We ran r²SCAN on tetragonal NaNdO2 (I41/amd) (temperature: 300, carriers: electrons, doping: 19) and found that its best-to-worst-axis S²σ ratio at 300 K from AMSET, at the electron concentration that maximizes the best-axis S²σ is 1.3, its zT_max (n-type, 300 K, assumed κ_lat) is 0.08, its conduction-band deformation potential is 3.0 eV, its ε_∞ (AMSET input) is 3.7, its total (electronic + ionic) dielectric constant passed to AMSET is 18.7 and its effective phonon energy for polar optical scattering is 57 meV.

We ran phonons at Γ and the response to a field (r2SCAN) on monoclinic SrGa2As2 (P2/m) (temperature: 300, bands: hse06, carriers: electrons, doping: 18) and found that its total (electronic + ionic) dielectric constant passed to AMSET is 17.4 and its effective phonon energy for polar optical scattering is 24 meV.

We ran r2SCAN+U on orthorhombic Ti2VO4 (Fdd2) (temperature: 900, grain: 50) and found that its four-phonon contribution to the total scattering rate of heat-carrying phonons at 900 K (BTE, r2SCAN+U) is 8.8 % and its phonon mean free path at 50% cumulative lattice thermal conductivity at 900 K (BTE, r2SCAN+U) is 10.0 nm.

We ran r²SCAN on the (201) face of orthorhombic BaPd2Bi (Pnma) and found that its E_vac − E_F is 3.3 eV.

When Pd2Se3 (Pmmn) is calculated with r2SCAN+rVV10, the E_form is -0.3 eV per atom.

When InTa3O9 (P21/m) is calculated with r²SCAN, the shear modulus is 61 GPa and the modulus of elasticity is 157 GPa.

When Na3VOS3 (Pnma) (temperature: 80) is calculated with r2SCAN+rVV10, the maximum directional lattice thermal conductivity at 80 K from the Boltzmann transport equation with r2SCAN is 10.02 W m-1 K-1, the mean κ_lat at 80 K with no phonon–isotope scattering (r2SCAN phonon BTE) is 7.47 W m-1 K-1, the proportion of heat-carrying phonon scattering due to four-phonon interactions in an r2SCAN BTE calculation at 80 K is 4.4 %, the Λ_50 at 80 K (phonon BTE, r2SCAN) is 147.1 nm, the a-axis lattice thermal conductivity at 80 K (r2SCAN, phonon BTE) is 10.02 W m-1 K-1 and the r2SCAN lattice thermal conductivity κ_L in the b direction at 80 K from the phonon Boltzmann equation is 7.51 W m-1 K-1.

We ran HSE on Ag2MgSiS4 (I-42m) and found that its calculated direct band gap is 2.73 eV.

When chalcopyrite CuInS2 (I-42d) (temperature: 300, mass of: In, mass: 63.5) is calculated with Boltzmann equation in r2SCAN, with In's mass set to 63.5, the Tr(κ_ph)/3 at T = 300 K from the phonon Boltzmann equation at the r2SCAN level, with one atomic species assigned a different mass is 7.40 W m-1 K-1, the maximum directional κ_L at 300 K from the r2SCAN phonon Boltzmann transport equation with one element's mass modified is 7.69 W m-1 K-1, the lattice thermal conductivity along the least conductive direction at 300 K (BTE, r2SCAN, one element's atomic mass modified) is 7.25 W m-1 K-1, the r2SCAN-BTE phonon thermal conductivity anisotropy factor (highest/lowest direction) at 300 K after changing the atomic mass of one element is 1.06, the direction-averaged κ_L at 300 K without isotope scattering (r2SCAN phonon BTE, modified atomic mass for one element) is 7.43 W m-1 K-1 and the average phonon linewidth-to-frequency ratio at 300 K from the r2SCAN Boltzmann transport equation with the mass of one element modified is 2.87 %.

When triclinic IrP3O9 (P-1) is calculated with HSE, the calculated direct band gap is 4.34 eV, the density ρ is 3.81 g/cc and the signed distance to the hull of all other phases (positive above) is -68 meV/atom.

When Co2MnAl (Fm-3m) is calculated with r²SCAN, the ω_p,mid/ω_p,max (principal values) is 1, the solar absorptance of a flat surface is 49 %, the light transmittance τ_v of a layer of thickness 10 nm under daylight illumination is 23 %, the LSPR quality factor −ε′/ε″ (λ = 633 nm) is 0.00, the optical reflectance for 633 nm light is 44 % and the absolute reflectance anisotropy between polarizations at 633 nm is 0 points.

We ran Boltzmann equation in r2SCAN, with Mg's mass set to 91.2 on MgZrO3 (R-3) (temperature: 300, mass of: Mg, mass: 91.2) and found that its Tr(κ_ph)/3 at T = 300 K from the phonon Boltzmann equation at the r2SCAN level, with one atomic species assigned a different mass is 8.22 W m-1 K-1, its maximum directional κ_L at 300 K from the r2SCAN phonon Boltzmann transport equation with one element's mass modified is 8.26 W m-1 K-1, its lattice thermal conductivity along the least conductive direction at 300 K (BTE, r2SCAN, one element's atomic mass modified) is 8.20 W m-1 K-1, its r2SCAN-BTE phonon thermal conductivity anisotropy factor (highest/lowest direction) at 300 K after changing the atomic mass of one element is 1.01, its direction-averaged κ_L at 300 K without isotope scattering (r2SCAN phonon BTE, modified atomic mass for one element) is 8.36 W m-1 K-1 and its average phonon linewidth-to-frequency ratio at 300 K from the r2SCAN Boltzmann transport equation with the mass of one element modified is 2.40 %.

When Al3CrO6 (R3) is calculated with r2SCAN, with HSE06's ε∞, the total (electronic + ionic) dielectric constant is 10.

When the (001) face of monoclinic Sc2Co3Si5 (C2/c) is calculated with r²SCAN, the E_vac − E_F is 4.4 eV.

We ran r²SCAN on the (103) surface of SmNi2As2 (I4/mmm) (no spin) and found that its E_vac − E_F is 4.0 eV.

When rhombohedral ScTi4S8 (R-3m) is calculated with a learned potential, at 300 K with vibrations, on a structure that the potential relaxed and DFT didn't, the volume at 300 K from a machine-learned potential including vibrational effects is 18.73 Å^3/atom.

When tetragonal In2SnS (I-42d) is calculated with Boltzmann equation in r2SCAN, the coherence fraction κ_C/(κ_P + κ_C) at 300 K from r2SCAN BTE calculations is 2.17 % and the mean relative phonon linewidth at 300 K (BTE, r2SCAN) is 1.84 %.

When tetragonal Pd5InTe (P4/mmm) is calculated with r²SCAN, the density ρ is 10.47 g/cc, the signed distance to the hull of all other phases (positive above) is 2 meV/atom, the E_coh is 4.04 eV per atom and the DOS at the Fermi level is 0.40 per eV per atom.

We ran r²SCAN on orthorhombic Ho3PS2 (Immm) (remark: 4f levels left out) and found that its calculated E_g is 0.0 eV.

When the (116) face of chalcopyrite MgSiAs2 is calculated with r²SCAN, the surface energy γ is 0.9 J/m².

We ran r2SCAN+rVV10 on monoclinic BiInS4 (P2/m) and found that its incompressibility is 38 GPa.

We ran r²SCAN on monoclinic Ba5Pa3O12 (P21/c) and found that its E_form is -3.5 eV per atom.

When monoclinic Mg4Mo2O9 (C2/c) is calculated with r2SCAN+U, the mean atomic volume is 11 Å^3/atom.

When CdZn3Te4 (I-42m) (temperature: 300, mass of: Cd, mass: 200.6) is calculated with Boltzmann equation in r2SCAN, with Cd's mass set to 200.6, the wave-like tunneling fraction of the lattice thermal conductivity at 300 K from the Boltzmann transport equation in r2SCAN with the mass of one element altered is 1.57 %, the Γ_4ph/Γ_total of heat-carrying phonons at 300 K (r2SCAN, BTE, mass of one element changed) is 15.4 %, the phonon mean free path at 50% cumulative lattice thermal conductivity at 300 K (BTE, r2SCAN, one element's mass changed) is 166.0 nm, the lattice thermal conductivity along the a axis at 300 K from the Boltzmann transport equation in r2SCAN with the atomic mass of one element changed is 5.39 W m-1 K-1, the κ_l,b (300 K, BTE, r2SCAN, mass substitution on one element) is 5.39 W m-1 K-1 and the r²SCAN Boltzmann transport lattice thermal conductivity κ_lat along c at 300 K with an artificial mass for one element is 4.94 W m-1 K-1.